Formula; Symmetry; Theory; Mean atomic volume [Å³/atom]
MgCd2Zn3O6; C222, #21; GGA-PBE; 13.8
ordered W0.5Mo0.5Al5; P312, #149; EAM (force field); 17.0